Simulation summary

RPBE run on diffusion of the Mo vacancy along the coincidence interface of tetragonal MoSi2(110) with β-Si3N4(0001), periodic interface cell with 3:1 surface cells, 29.9° between the lattices, Si3N4 strain 3.1% × 2.8% (remark: the same calculation in r2SCAN missed its lab check; an idealized interface) finished: E_seg relative to the same defect in bulk MoSi2 (negative = bound) = -1.83 eV